First-principles data

GGA-PBEsol predicts that a (0001) slab of dhcp cobalt (film thickness 13.9 Å) has a ⟨d_NN⟩ of 2.405 Å, a film thickness measured between the outermost atomic centers of 11.83 Å and a shortest nearest-neighbor distance of 2.387 Å.
rev-vdW-DF2 gives a nanosheet of orthorhombic tin monoxide in Pmn21 (layer count 3) a ⟨d_NN⟩ of 2.148 Å, a z_max − z_min of the atomic positions of 14.49 Å and an average spacing between neighboring layers of 5.903 Å.
GGA-PBE predicts that the (10-11) surface of Co6MoSi6 in P6/mmm (7.3 Å film) has a ⟨d_NN⟩ of 2.322 Å, a film thickness measured between the outermost atomic centers of 5.925 Å and a shortest nearest-neighbor distance of 2.243 Å.
r²SCAN predicts that the (010) surface of Ti2SiGe in C2/m (7.3 Å film) has a ⟨d_NN⟩ of 2.628 Å, a film thickness measured between the outermost atomic centers of 5.691 Å and a shortest nearest-neighbor distance of 2.579 Å.
GGA-PBEsol predicts that a (110) slab of MgAgAs-type ScAuSn (film thickness 9.1 Å) has a ⟨d_NN⟩ of 2.731 Å, a film thickness measured between the outermost atomic centers of 7.265 Å and a shortest nearest-neighbor distance of 2.654 Å.
GGA-PBE gives a (10-10) slab of trigonal AgAl in P-3m1 (film thickness 10.3 Å) a ⟨d_NN⟩ of 2.727 Å, a film thickness measured between the outermost atomic centers of 8.453 Å and a shortest nearest-neighbor distance of 2.693 Å.
GGA-PBEsol predicts that the (001) surface of Co2Ni3 in Immm (12.2 Å film) has a ⟨d_NN⟩ of 2.390 Å, a film thickness measured between the outermost atomic centers of 10.81 Å and a shortest nearest-neighbor distance of 2.356 Å.
GGA-PBEsol predicts that a (100) slab of monoclinic W2MoSi6 in C2/m (film thickness 15.6 Å) has a ⟨d_NN⟩ of 2.562 Å, a film thickness measured between the outermost atomic centers of 14.19 Å and a shortest nearest-neighbor distance of 2.512 Å.
LDA predicts that a (010) slab of orthorhombic bismuth selenoiodide in Pnma (film thickness 4.2 Å) has a ⟨d_NN⟩ of 2.721 Å, a film thickness measured between the outermost atomic centers of 2.773 Å and a shortest nearest-neighbor distance of 2.632 Å.
GGA-PBEsol gives a (001)-oriented film of molybdenum disilicide (approximately 8 Å thick, with As on the outermost Si sites) a ⟨d_NN⟩ of 2.614 Å, a z_max − z_min of the atomic positions of 6.721 Å and a distance from a substituent to the closest unsubstituted atom of the slab of 2.672 Å.
PBE+D3(BJ) predicts that a nanosheet of rhombohedral antimony selenide in R-3m (layer count 2) has a ⟨d_NN⟩ of 2.830 Å, a z_max − z_min of the atomic positions of 16.28 Å and an average spacing between neighboring layers of 9.409 Å.
GGA-PBEsol predicts that a (10-10) slab of hexagonal dihafnium sulfide in P63/mmc (film thickness 8.7 Å) has a ⟨d_NN⟩ of 2.545 Å, a film thickness measured between the outermost atomic centers of 7.473 Å and a shortest nearest-neighbor distance of 2.497 Å.
GGA-PBE gives a (001) slab of rock-salt scandium nitride in Fm-3m (film thickness 13.5 Å) a ⟨d_NN⟩ of 2.216 Å, a film thickness measured between the outermost atomic centers of 11.20 Å and a shortest nearest-neighbor distance of 2.184 Å.
GGA-PBE predicts that the (001) surface of WSBr in F-43m (10.1 Å film) has a ⟨d_NN⟩ of 2.485 Å, a film thickness measured between the outermost atomic centers of 7.860 Å and a shortest nearest-neighbor distance of 2.330 Å.
GGA-PBEsol gives the (11-20) surface of KMgAs in P63mc (8.9 Å film) a ⟨d_NN⟩ of 2.802 Å, a film thickness measured between the outermost atomic centers of 9.160 Å and a shortest nearest-neighbor distance of 2.543 Å.
GGA-PBE gives a (100) film of Al3N2As (about 10 Å thick (on the ordered crystal's own axes), with P for the outermost As) a ⟨d_NN⟩ of 1.966 Å, a z_max − z_min of the atomic positions of 9.507 Å and a distance from a substituent to the closest unsubstituted atom of the slab of 2.342 Å.